First-principles data

am-InGaZnO4, In atom (neighbours O at 2.03, 2.10, 2.13, 2.13 and 2.30 Å; nearest metal Ga at 2.89 Å; 2.46 Å from the defect) at interstitial H (charge +1; as a hydroxyl; nearest metals In at 2.5 Å, Ga at 2.5 Å, Zn at 2.5 Å, In at 2.5 Å and In at 3.0 Å); HSE06 on r2SCAN geometries (remark: such values missed their lab check, which had only other elements; a learned potential made the glass); C_Q (e²qQ/h) of ¹¹⁵In 230 MHz; quadrupole asymmetry parameter η 0.39